Computed values

Formula  Case  Functional  Remark  Result
gaseous GeF3Cl  name: chlorotrifluorogermane  B2GP-PLYP-D3(BJ)//ωB97X-D3(BJ)  -  vertical ionization energy 13.39 eV
gaseous SiF3(OPh)  name: trifluoro(phenoxy)silane  B2GP-PLYP-D3(BJ)//ωB97X-D3(BJ)  not checked against measurements  vertical ionization energy 9.19 eV; adiabatic ionization energy 8.81 eV
gaseous SrI  name: strontium monoiodide  CCSD(T)//ωB97X-D3(BJ)  not checked against measurements; the neutral has a lower form  vertical ionization energy 5.58 eV; adiabatic ionization energy 5.63 eV; adiabatic electron affinity 1.37 eV
gaseous AlMe(nPr)  name: methyl(propyl)aluminium  CCSD(T)//ωB97X-D3(BJ)  not checked against measurements  vertical ionization energy 6.81 eV; vertical electron affinity 0.67 eV; adiabatic electron affinity 1.07 eV; anion vertical detachment energy 1.27 eV
gaseous AlMe3(PH3)  name: trimethyl(phosphine)aluminium  CCSD(T)//ωB97X-D3(BJ)  not checked against measurements  vertical ionization energy 9.28 eV; adiabatic ionization energy 8.23 eV
gaseous CH2FCH=CH2  name: 3-fluoropropene  ωB97M-V//ωB97X-D3(BJ)  -  vertical ionization energy 10.13 eV; adiabatic ionization energy 9.79 eV
gaseous Rh(O)H  name: hydridooxorhodium  B2GP-PLYP-D3(BJ)//ωB97X-D3(BJ)  not checked against measurements  vertical ionization energy 9.58 eV; adiabatic ionization energy 9.46 eV; vertical electron affinity 1.63 eV
gaseous MoCl5(OMe2)  name: pentachloro(dimethyl ether)molybdenum  PBE0-D3(BJ)//ωB97X-D3(BJ)  not checked against measurements  vertical ionization energy 8.72 eV; adiabatic ionization energy 8.59 eV; vertical electron affinity 3.51 eV; adiabatic electron affinity 3.82 eV; anion vertical detachment energy 3.97 eV
gaseous Se(NH2)  name: amidoselenium  PBE0-D3(BJ)//ωB97X-D3(BJ)  not checked against measurements  vertical ionization energy 8.68 eV; adiabatic ionization energy 8.59 eV; vertical electron affinity 0.79 eV; adiabatic electron affinity 1.26 eV; anion vertical detachment energy 1.56 eV
gaseous HfClBr2  name: dibromochlorohafnium  B2GP-PLYP-D3(BJ)//ωB97X-D3(BJ)  not checked against measurements  vertical ionization energy 7.82 eV; adiabatic ionization energy 7.59 eV; vertical electron affinity 1.32 eV; adiabatic electron affinity 1.35 eV; anion vertical detachment energy 1.45 eV
gaseous SeCl(OiPr)  name: chloro(isopropoxo)selenium  B2GP-PLYP-D3(BJ)//ωB97X-D3(BJ)  not checked against measurements  vertical ionization energy 8.72 eV; vertical electron affinity 0.05 eV; adiabatic electron affinity 1.71 eV; anion vertical detachment energy 3.40 eV
gaseous Y(vinyl)Cl2  name: dichloro(vinyl)yttrium  B2GP-PLYP-D3(BJ)//ωB97X-D3(BJ)  not checked against measurements  vertical ionization energy 9.91 eV; adiabatic ionization energy (the cation is rearranged) 8.69 eV; vertical electron affinity 0.81 eV; adiabatic electron affinity 1.08 eV; anion vertical detachment energy 1.29 eV